orthorhombic Ca4Cu4As2BiSb (space group Imm2, No. 44) / r2SCAN+SOC / computed band gap: 0.00 eV